DFT results

Calculations on Pt on the Ni site in CaNi₄Sn₂ in I4/mcm, No. 140 (1 of 16 replaced) with r²SCAN yield a mean density of states in a window of roughly ±0.4 eV centred on EF of 0.626 states/eV per atom.
With SOGGA, we obtain for CoPt₆Ni₅ in P4/mmm, No. 123 a mean density of states in a window of roughly ±0.4 eV centred on EF of 1.427 states/eV per atom, a spin polarization around the Fermi energy of -40.43 % and a largest local spin magnetic moment μ_spin of 1.953 μ_B.
Calculations on ordered Hf₀.₇₅Zr₀.₂₅Fe in P4/mmm, No. 123 with HSEsol yield a mean density of states in a window of roughly ±0.4 eV centred on EF of 0.141 states/eV per atom.
With r2SCAN+rVV10, we obtain for a neutral Mo-on-vanadium antisite (next to 6 S) in Mo₂V₂S₇Se in P3m1, No. 156 (36 atoms per supercell) a mean density of states in a window of roughly ±0.4 eV centred on EF of 0.182 states/eV per atom, a spin polarization around the Fermi energy of -41.40 %, a M_tot per cell of 4.393 μ_B and a largest local spin magnetic moment μ_spin of 0.950 μ_B.
Calculations on La₂Pt₃Ga₄Al in P4̄m2, No. 115 with HSE yield a mean density of states in a window of roughly ±0.4 eV centred on EF of 0.476 states/eV per atom.
With r²SCAN, we obtain for K₃Cu₂F₇ in I4/mmm, No. 139 a mean density of states in a window of roughly ±0.4 eV centred on EF of 0.182 states/eV per atom, a spin polarization around the Fermi energy of -99.29 % and a largest local spin magnetic moment μ_spin of 0.774 μ_B.
With BEEF-vdW, we obtain for Sn on the Nb site in delta′-NbN (1 of 18 replaced) a mean density of states in a window of roughly ±0.4 eV centred on EF of 0.254 states/eV per atom.
With HSE, we obtain for a neutral vacancy on the Mo sublattice (site 2 of 6) in HfVMo₁₄ in Cmmm, No. 65 (32 atoms per supercell) a mean density of states in a window of roughly ±0.4 eV centred on EF of 0.520 states/eV per atom.